aqueous cleavage of the Si-Si bond of SiH3-SiH3 (a cluster model of silicon) by water (helped by F⁻), 3 extra explicit H2O, [etchant] = 1 M, associative alternative to the lowest pathway found by r2SCAN-D4/SMD//B3LYP-D4 (remark: this method missed its lab check) => largest free energy barrier at 25 °C measured from the reactants or any preceding minimum 102.4 kJ mol⁻¹
HF2⁻ attack on a Ge(SiH3)2(OH)-SiH3 cluster representing SiGe with Ge–Si bond rupture in aqueous medium, 1 M etchant, +3 explicit H2O, direct reaction, no adduct formed by ωB97M-V/C-PCM//B3LYP-D4 (remark: this method missed its lab check; a structure keeps a stray imaginary mode; ωB97M-V's barriers for Ge and SiGe are far above those from measured etch rates) => largest free energy barrier at 25 °C measured from the reactants or any preceding minimum 158.7 kJ mol⁻¹, log10(k_Eyring/s⁻¹) per bond at 25 °C with 1 mol/L etchant -15.0